| formula | space group | system | theory | remark | result |
|---|---|---|---|---|---|
| surface reaction CHCHC_ads → CHC_ads + CH_ads on Mo₃Si(110), Si termination | - | - | harmonic transition-state theory on rev-vdW-DF2 | this method missed its lab check on barriers | decadic logarithm of the forward rate coefficient in s⁻¹ at 200 °C -3.6; decadic logarithm of the forward rate coefficient in s⁻¹ at 300 °C -0.6; decadic logarithm of the forward rate coefficient in s⁻¹ at 400 °C 1.5; base-10 logarithm of the per-site reverse rate constant in s⁻¹ at 300 °C and unit coverages 6.3 |
| Si(100)-2×1:H, with a single H on every dimer atom | - | reaction PCl3 → PCl2* + Cl*, supercell area 1.18 nm², p_gas = 10 Pa | transition-state theory on HSE06-D3(BJ)//r²SCAN+rVV10 | r2SCAN+rVV10 missed its lab check on sticking probabilities; with estimated vibrations | log10 of the rate constant from the adsorbed state in s⁻¹ at 250 °C -2.4 |
| non-crystalline In-Ga oxide of metal composition In:Ga = 3:1 | - | O atom (bonded to 3 In at 2.07 to 2.26 Å), pristine structure from quench run 2 | DFT-r2SCAN | such values missed their lab check; a learned potential made the glass | C_Q (e²qQ/h) of ¹⁷O 2.47 MHz; asymmetry η_Q of the quadrupole coupling tensor 0.31 |
| a 3-atom W cluster on bare α-MoO3(010) | - | unreacted with the surface | rev-vdW-DF2 | the same calculation in r2SCAN+rVV10 missed its lab check; an atom lies within the surface; may include a change of the surface itself; rests on an intact structure that is metastable against reacting with the surface; the flat form isn't level | energy of the heaped or upright form less the flat-lying form -0.67 eV |
| α-Ga2O3 | R-3c | interstitial Cu | DD-RSH-CAM | a lower state may be missing; less sure for a partly filled d or f shell; the host's gap may be too wide; this method missed its lab check | (3+/2+) defect level above the top of the valence band 1.66 eV; (3+/2+) defect level below the bottom of the conduction band 4.24 eV; (2+/+) defect level above the top of the valence band 4.46 eV; (2+/+) defect level below the bottom of the conduction band 1.44 eV |
| 4H-SiC | P6₃mc, hexagonal | Ga substituting for C, 4H, C(h) site, q = -1 | DFT-PBEsol | - | interatomic separation r(Ga-Si) for the 3 Si atoms closest to Ga 2.13 Å; k_stretch(Ga–Si) for the 3 nearest Si atoms 16.8 eV/Å²; d(Ga–Si) for the 4th nearest Si atom 2.15 Å; bond-stretching force constant k between Ga and its 4th closest Si atom 14.8 eV/Å² |
| hydroxylated α-cristobalite SiO₂(101) (single silanols, 4.9 OH/nm²) | - | O atom (in C2H8AlHfO3; bonded to Al and Hf; accepting an H bond from O) of the adsorbed product of the step Hf-O-H* + AlMe3 → Hf-O-AlMe2* + CH4 (earlier: HfCl4 binds at O-H and loses Cl as HCl, then H2O replaces the grafted group's Cl with OH, releasing HCl (three times)), 0.61 nm⁻² coverage | PBEsol ΔSCF on r²SCAN+rVV10 geometries | not checked against measurements; the product may have lower forms | O 1s BE shift from O with 2 bonded H neighbors in H₂O vapor -3.75 eV |
| amorphous Al2O3 with 7.2 OH per nm² | - | reaction Mo(MeCp)(CO)2(NO) → Mo(MeCp)(CO)(NO)* + CO (Mo(MeCp)(CO)2(NO) = dicarbonyl(methylcyclopentadienyl)(nitrosyl)molybdenum) at a full inhibitor layer of bis(dimethylamino)dimethylsilane (bound by SiMe2(NMe2)2 + H* → SiC4H12N* + C2H7N; 1.8 per nm²), less one molecule per cell,, 1.11 nm² cell, gas at 10 Pa | transition-state theory on ωB97M-V//r²SCAN+rVV10 | not checked against measurements; an unconfirmed saddle; one patch of a glass that a learned potential made; the slab has a lower form; with estimated vibrations | Arrhenius activation energy at 250 °C, relative to the adsorbed state 1.23 eV; log10 of the rate constant from the adsorbed state in s⁻¹ at 250 °C 1.3; log10(k_−1/s⁻¹) for the reverse step at 250 °C 3.3; log10 of the probability of reaction per gas-surface collision at 250 °C -6.3 |
| B-substituted SiGe (F-43m, Ge-site dopant fraction 6.25%, dopant concentration 1.5×10²¹ cm⁻³) | - | neutral dopants arranged periodically in an ordered alloy, fixed undoped r2SCAN cell, without spin-orbit interaction | TASK on r²SCAN geometries | not checked against measurements | VBM energy of the doped crystal relative to the pristine VBM, after alignment at the host cores 0.127 eV; unfolded spectral weight of the valence band maximum 98 %; B character of the VBM 3.3 %; change in CBM energy due to doping, with the host atom cores as reference 0.074 eV; retained spectral weight at the conduction band minimum (CBM) 96 %; B character at the bottom of the conduction band 0.6 % |
| amorphous InGaZnO₄ with a low mass density of 5.53 g cm⁻³ | - | In atom (neighbours O at 2.09, 2.17, 2.20 and 2.21 Å; nearest metal Zn at 2.85 Å; 1.83 Å from the defect) with the most spin in its sphere at an O vacancy holding one H (charge 0; as H on metal; the missing O was bonded to 3 In and 1 Zn; nearest metals In at 1.8 Å, Zn at 2.2 Å, In at 2.5 Å, In at 2.7 Å and In at 2.8 Å) | LAK on r²SCAN geometries | not checked against measurements; a learned potential made the glass; it may ionize in a larger cell; the isotropic part lacks core polarization; this form is never the stable one in HSE06 | isotropic hyperfine parameter a for In-115 2492 MHz; smallest-magnitude principal value of the ¹¹⁵In hyperfine tensor 2405 MHz; ¹¹⁵In hyperfine coupling tensor principal component (intermediate in magnitude) 2407 MHz; largest-magnitude principal value of the ¹¹⁵In hyperfine tensor 2665 MHz |
| reaction NO* → N* + O* on the N/Ti-terminated TiN(100) surface | - | - | rev-vdW-DF2 | - | transition-state N–O bond length for the bond being broken 1.73 Å; magnitude of the TS imaginary frequency with the slab atoms held fixed 407 cm⁻¹; net Bader charge on the adsorbate in the activated complex -1.08 e; ZPVE correction to the forward barrier height -0.03 eV |
| *CH₂CH(CH₂)O → *CH₂CH(CH)O + *H over Mo(321) | - | - | RPBE//rev-vdW-DF2 | not checked against measurements | reaction energy with each species adsorbed separately 0.14 eV |
| *OSiO → *SiO + *O over Ir(211) | - | - | RPBE//rev-vdW-DF2 | - | forward barrier E_a,fwd, referenced to the adsorbed reactant 1.23 eV |
| gas-phase dissociative ionization e⁻ + MgEtCl → MgEt⁺ + Cl + 2 e⁻ | - | - | r²SCAN-D4//ωB97X-D3(BJ) | not checked against measurements | thermochemical threshold E_th(0 K) 11.34 eV |
| *AlH₃Cl → *AlH₃ + *Cl over Cu(111) | - | - | harmonic transition-state theory on r²SCAN+rVV10//rev-vdW-DF2 | the same calculation in rev-vdW-DF2 missed its lab check on barriers | decadic logarithm of the forward rate coefficient in s⁻¹ at 200 °C 7.1; decadic logarithm of the forward rate coefficient in s⁻¹ at 300 °C 8.1; decadic logarithm of the forward rate coefficient in s⁻¹ at 400 °C 8.9; base-10 logarithm of the per-site reverse rate constant in s⁻¹ at 300 °C and unit coverages 11.1 |
| the reaction C2H4* → 2 CH2* on Si-terminated ZrSi2(021) (axes c < a < b) | - | - | RPBE//rev-vdW-DF2 | - | forward barrier E_a,fwd, referenced to the adsorbed reactant 0.82 eV; apparent activation energy relative to the gas-phase reactant 0.29 eV |
| clean tungsten (110) surface | - | reaction C5HF6O2* + H2O → Hhfac + OH* at a full inhibitor layer of hexafluoroacetylacetone (enol) (bound by Hhfac → C5HO2F6* + ½ H2; 2.0 per nm²), supercell area of 1.48 nm² | RPBE//r²SCAN+rVV10 | r2SCAN+rVV10 missed its lab check on layers' densities and losses | barrier height measured from the adsorbed state 0.73 eV; apparent barrier (transition state vs. separated reactants) 0.31 eV; E(adsorbed products) − E(separated reactants) 0.14 eV; ΔE, separated reactants → separated products 0.66 eV; ΔE_des (gaseous product) 0.52 eV |
| single tantalum adatom at an A-type step, with its square microfacet, on Ru(0001) | - | - | r²SCAN+rVV10 | the slab's magnetism may be an artefact | ΔE(terrace → step foot) -1.304 eV |
| gadolinium-doped Hf₀.₅Zr₀.₅O₂ in the polar Pca2_1 phase, Gd on 12.5% of cation sites with compensating V_O on 3.12% of O sites | - | (001) film, ε_xx = ε_yy = -2%, single SQS cell (Hf₁₄Zr₁₄Gd₄O₆₂) | r²SCAN+rVV10 | - | effective coordination number of gadolinium 6.8; mean bond length of gadolinium atoms 2.304 Å; effective coordination number of hafnium 6.5; mean bond length of hafnium atoms 2.108 Å; effective coordination number of zirconium 6.6; mean bond length of zirconium atoms 2.130 Å |
| β-Si₃N₄(0001) covered with NH₂ (6.0 nm⁻²) and NH (6.0 nm⁻²) | - | band of the antisymmetric N-H stretch of weakly hydrogen-bonded NH2 bonded to Si (4 modes per cell) at the reacting site before the step N-H* + Hf(MeCp)2Me(OMe) → N-Hf(MeCp)2(OMe)* + CH4, simulation cell of 1.5 nm² | r²SCAN+rVV10 | such values missed their lab check in r2SCAN+rVV10 | intensity-weighted centroid of the harmonic frequencies 3600 cm⁻¹; harmonic frequency ω of the deuterated analog (D for H) 2654 cm⁻¹ |
| Nb substituting for one Ni atom at a depth of 3.8 Å in Si-terminated NiSi₂(111) | - | - | RPBE on rescaled rev-vdW-DF2 geometries | the same calculation in rev-vdW-DF2 missed its lab check on pure metals; a whole plane shifted sideways, so it may depend on the slab's size | formation energy of substitutional Nb on the Ni site, referenced to solid Nb and ferromagnetic solid Ni 2.30 eV |
| antimonselite (Sb₂Se₃) | - | In substituting for Sb, at the 4c position, 5 × Se at ⟨d⟩ = 2.84 Å | r²SCAN+rVV10 | - | minimum In–Se interatomic distance in charge state 0 2.60 Å; indium displacement from the lattice site in the 0 charge state 0.42 Å |
| gaseous Ni(CO)2(PF3)⁻ | - | doublet, anion of: dicarbonyl(trifluorophosphine)nickel | ωB97X-D3(BJ) | - | net Hirshfeld charge on the Ni atom -0.26 e; net Hirshfeld charge of each carbonyl (CO) ligand -0.24 e; Hirshfeld charge of the trifluorophosphine ligand -0.26 e; Hirshfeld ρ_s(Ni) 0.16; spin population per CO ligand (Hirshfeld) 0.29; Hirshfeld spin population on the trifluorophosphine ligand 0.25 |
| amorphous In-Ga-Zn oxide (In:Ga:Zn = 4:1:1) | - | Ga atom (with a share of the trapped electrons; neighbours O at 1.88, 1.88 and 1.90 Å; nearest metal In at 2.77 Å; 1.32 Å from the defect) at an O vacancy (charge 0; the missing O was bonded to 2 In, 1 Ga and 1 Zn; nearest metals Ga at 1.3 Å, In at 2.0 Å, In at 2.4 Å, Zn at 2.5 Å and In at 3.5 Å) | DFT-r2SCAN | not checked against measurements; a learned potential made the glass; with the core hole its sign may differ | initial-state ΔBE(Ga 1s) vs. the Ga mean in the defect-free film 0.54 eV; Ga 1s binding energy shift in the initial-state approximation, relative to the same atom without the defect 0.23 eV |